First-principles data

amorphous In-Zn-O with In:Zn = 1:5, 60 Zn atoms, quenched structure 5, no defects
functional: r2SCAN
remark: not checked against measurements; a learned potential made the glass
atom-to-atom spread (1σ) of the initial-state Zn 1s shift: 0.20 eV
minimum minus mean Zn 1s binding energy in the initial-state approximation: -0.50 eV
highest initial-state Zn 1s binding energy minus the mean for the same atoms: 0.49 eV